Simulation summary

Mn5CrO12 (C2/m) / r²SCAN+U+rVV10 / avg. Bader vol. (Mn) 6.8 Å³ / avg. Bader vol. (Cr) 6.8 Å³ / avg. Bader vol. (O) 12.3 Å³